Simulation summary

Task: estimate the r2SCAN result for Ga diffusion via vacancies in Nb2N (space group P-31m) (substitutional on the Nb site, paired with V_Nb).
Answer: QTAIM charge of Ga in the ground-state configuration -0.01 e, μ(Ga) in the lowest-energy state 0 μB, ground-state relaxation volume -1.9 Å³, minimum Ga-N distance in the ground state 2.02 angstrom and minimum Ga-Nb distance in the ground state 2.60 angstrom

Task: estimate the r2SCAN on r2SCAN+rVV10 geometries result for a surface Ga atom (bonded to 3 N, and to O of the adsorbate; 0.1 Å below the adsorbate-free surface's top heavy atom) beside intact adsorbed Mo(CO)6 on bare GaN (10-10) substrate (θ = 1.01 nm⁻²).
Answer: atoms-in-molecules (AIM) charge on Ga in the ground state 1.65 e and final-state partial charge on Ga from Bader analysis, including the charge of the core hole 1.95 e